Calculated properties

Cu3S2 in P-421m by r²SCAN → volume per atom 15.3 Å3/atom
Ba2FeV2O8(OH) in No. 11 by r2SCAN+U → elastic stiffness constant C44 39.2 GPa, elastic stiffness constant C55 37.6 GPa, elastic stiffness constant C66 45.1 GPa, elastic stiffness constant C15 -12.0 GPa, elastic stiffness constant C25 -1.8 GPa, elastic stiffness constant C35 -3.5 GPa